DFT results

Calculations on trigonal Cs2CaCdI6 (P-3m1) with r²SCAN+rVV10 yield an EFG Vzz (Cs) of 1.99 ×10²¹ V/m², an asymmetry parameter η of the Cs EFG tensor of 0.00, an absolute value of eQV_zz/h at the cesium nucleus of 0.165 MHz, a highest zero-field quadrupole resonance frequency of the Cs nuclei of 0.035 MHz, an EFG Vzz (Ca) of -0.114 ×10²¹ V/m² and an asymmetry parameter η of the Ca EFG tensor of 0.00.

With r²SCAN+rVV10, we obtain for CsScP2Se7 (C2) an energy above the ground-state hull of 0.0 meV/atom, a cohesive energy of 3.62 eV atom⁻¹ and a density of 4.09 g/cm^3.

Calculations on monoclinic Ti3Te3S (P21/m) with HSE yield a largest absolute integrated magnetization in any Ti atomic sphere of 0.91 μB.

With r²SCAN, we obtain for orthorhombic LaPtZn2Al (Imm2) a Fermi-level DOS projected onto La 5d orbitals (per eV per La atom) of 0.99, a Fermi-level DOS projected onto La 4f orbitals (per eV per La atom) of 0.12, a Fermi-level DOS projected onto Pt 5d orbitals (per eV per Pt atom) of 0.28, a Fermi-level DOS projected onto Zn 3d orbitals (per eV per Zn atom) of 0.013 and a Fermi-level DOS projected onto Al 3p orbitals (per eV per Al atom) of 0.65.

Calculations on orthorhombic CaSn4 (Imma) with r²SCAN yield an interband part of Im ε(ω) at a photon energy of 0.5 eV of 153, an interband part of Im ε(ω) at a photon energy of 0.75 eV of 94, an interband part of Im ε(ω) at a photon energy of 1 eV of 64, an interband part of Im ε(ω) at a photon energy of 1.25 eV of 45, an interband part of Im ε(ω) at a photon energy of 1.5 eV of 36 and an interband part of Im ε(ω) at a photon energy of 2 eV of 24.

With r²SCAN, we obtain for hexagonal LaRu6Ge3Si (P-6m2) (remark: metallic, and in good metals electrons carry most of the heat) a B/G of 2.22, a P-wave velocity VP of 5.80 km/s, a transverse sound velocity of 3.08 km/s, a Debye sound velocity vD of 3.44 km/s, a characteristic Debye temperature Θ of 410 K and a theoretical minimum κL of 1.1 W/(m·K).

Calculations on tetragonal TmNi2Ge2 (I4/mmm) with r²SCAN yield an absolute value of eQV_zz/h at the germanium nucleus of 32.9 MHz and a highest zero-field quadrupole resonance frequency of the Ge nuclei of 5.48 MHz.

With r²SCAN, we obtain for monoclinic CaIn2F8 (C2/m) an average Ca Bader charge of 1.71 e, an average In Bader charge of 2.21 e and an average F Bader charge of -0.77 e.

With r²SCAN+rVV10, we obtain for monoclinic ZrSn2F8 (C2/m) an average electron effective mass of 6.80 m0.

Calculations on tetragonal ScIr2B2 (I4/mmm) with r²SCAN yield a ⟨ε2^inter⟩ (800–2500 nm) of 21.

Calculations on monoclinic Cr5SnSe8 (Cm) with r²SCAN yield a mean atomic volume of 22 A^3/atom.

Calculations on orthorhombic silver metaphosphate (Pnma) with r²SCAN yield a single-crystal elastic constant C11 of 75.9 GPa, a single-crystal elastic constant C12 of -2.4 GPa, a single-crystal elastic constant C13 of 12.2 GPa, a single-crystal elastic constant C22 of 26.5 GPa, a single-crystal elastic constant C23 of 1.2 GPa and a single-crystal elastic constant C33 of 24.6 GPa.

With r²SCAN, we obtain for tetragonal YPt2Al2 (I4/mmm) an interband part of Im ε(ω) at a photon energy of 3 eV of 5.9 and an interband part of Im ε(ω) at a photon energy of 5 eV of 6.2.

Calculations on hexagonal Ba3TiIr2O9 (P63/mmc) with r²SCAN yield a shortest Ti–O distance of 1.97 Å, a shortest Ir–O distance of 2.01 Å and a shortest Ba–O distance of 2.86 Å.

Calculations on monoclinic Zr2AlSn (P21/m) with r²SCAN yield an average Zr Bader charge of 1.19 e, an average Al Bader charge of -0.52 e and an average Sn Bader charge of -1.86 e.

With r²SCAN, we obtain for cubic Cu4InAl (F-43m) an average Cu Bader charge of -0.33 e, an average In Bader charge of 0.32 e and an average Al Bader charge of 0.99 e.

Calculations on Pd8Pt2Bi (C2/m) with r²SCAN yield a spectral width of the indefinite-permittivity range of 0.00 eV and a ⟨ε2^inter⟩ (800–2500 nm) of 68.

With r²SCAN+rVV10, we obtain for orthorhombic Rb3CuCl4 (Pmn21) a formation energy from the elements of -1.8 eV atom⁻¹.

Calculations on monoclinic Pd6Pt2Al (C2/m) with r²SCAN yield a R(450 nm) of 62 %, a R(550 nm) of 65 %, a R(633 nm) of 68 % and a R(650 nm) of 69 %.

With r²SCAN, we obtain for L10 NbIr an unscreened plasma energy of the conduction electrons of 7.92 eV, a minimum unscreened plasma energy over polarizations of 7.83 eV, a lowest plasmon energy ħω_pl of 13.32 eV, an αs (opaque sample) of 36 %, a daylight transmittance of a 10 nm film of 13 % and a spectral width of the indefinite-permittivity range of 0.00 eV.

With r²SCAN+rVV10, we obtain for orthorhombic Na5SrBr7 (Cmcm) an energy above the ground-state hull of 9 meV/atom, a cohesive energy of 3.32 eV atom⁻¹ and a density of 3.59 g/cm^3.

Calculations on triclinic RbTl2TiCl6 (P-1) with r²SCAN+U+rVV10 yield a Ti atomic magnetic moment μ(Ti) of 0.83 μB.

Calculations on orthorhombic RaSrMgP2 (Cmc21) with r²SCAN+rVV10 yield an average electron effective mass of 0.40 m0.

Calculations on hexagonal Y3Mg3PdCuAg (P-6) with r²SCAN yield a spectral width of the indefinite-permittivity range of 0.00 eV and a ⟨ε2^inter⟩ (800–2500 nm) of 40.

With r²SCAN, we obtain for tetragonal Mg3Zn2In (P4/mmm) an average Mg Bader charge of 1.51 e, an average Zn Bader charge of -1.66 e and an average In Bader charge of -1.22 e.

With r²SCAN, we obtain for hexagonal CoIn8 (P-62m) a mean atomic volume of 23 A^3/atom.

With r²SCAN, we obtain for RbNa2PuF6 (R3) a net magnetic moment μ of 0.5 μ_B/atom.

Calculations on LiTiF4 (Cmmm) with HSE yield a theoretical band-gap energy of 3.7 eV.

Calculations on rhombohedral Sr3Pd2Pt7 (R-3m) with r²SCAN yield an average Sr Bader charge of 1.41 e, an average Pd Bader charge of -0.17 e and an average Pt Bader charge of -0.56 e.

Calculations on monoclinic C9H12O5 (P21) with r²SCAN+rVV10 yield an average electron effective mass of 3.00 m0.

Calculations on hexagonal Ni2NbSn (P63/mmc) with r²SCAN yield a N(EF) of 0.69 per eV per atom.

With r²SCAN, we obtain for trigonal CaMgIr2Ga2 (P-3m1) an unscreened plasma energy of the conduction electrons of 4.52 eV, a minimum unscreened plasma energy over polarizations of 2.36 eV, a lowest plasmon energy ħω_pl of 15.13 eV, a Q_LSP (−ε′/ε″) at 633 nm of 0.47, an αs (opaque sample) of 41 % and a daylight transmittance of a 10 nm film of 28 %.